Calculated properties

CH3Cl/Ni2Al3(10-11) (Al-terminated) by rev-vdW-DF2 -> change in zero-point vibrational energy (ZPVE) upon adsorption 0.02 eV, net adsorbate charge (Bader partitioning of the electron density) -0.10 e, ΔΦ_ads at an area of 1.21 nm² per adsorbate -0.58 eV, harmonic ν_max of the adsorbate 3089 1/cm
Al(CH3)Cl2 adsorbed on the Al/Cu-terminated (001) surface of η2-CuAl, indexed with b < c < a by rev-vdW-DF2 -> change in zero-point vibrational energy (ZPVE) upon adsorption 0.01 eV, net adsorbate charge (Bader partitioning of the electron density) -0.40 e, ΔΦ_ads at an area of 1.23 nm² per adsorbate 0.18 eV, harmonic ν_max of the adsorbate 3012 1/cm
Al(acac)I2 adsorbed on Al/Cu-terminated θ-CuAl2(101), acac: acetylacetonate by rev-vdW-DF2 (remark: some starts fell apart, so it may be short-lived) -> change in zero-point vibrational energy (ZPVE) upon adsorption -0.03 eV, net adsorbate charge (Bader partitioning of the electron density) -1.36 e, ΔΦ_ads at an area of 1.88 nm² per adsorbate 0.04 eV, harmonic ν_max of the adsorbate 3055 1/cm
AlH2Cp adsorbed on Al/Ru-terminated RuAl(110) by rev-vdW-DF2 (remark: an adsorbate's ring lies on the surface, and has nearly left its metal) -> change in zero-point vibrational energy (ZPVE) upon adsorption -0.04 eV, net adsorbate charge (Bader partitioning of the electron density) -0.03 e, ΔΦ_ads at an area of 1.01 nm² per adsorbate -0.82 eV, harmonic ν_max of the adsorbate 3080 1/cm
Hacac adsorbed on Rh(100), Hacac: acetylacetone (enol) by rev-vdW-DF2 -> change in zero-point vibrational energy (ZPVE) upon adsorption -0.03 eV, net adsorbate charge (Bader partitioning of the electron density) -0.43 e, ΔΦ_ads at an area of 1.16 nm² per adsorbate -0.72 eV, harmonic ν_max of the adsorbate 3068 1/cm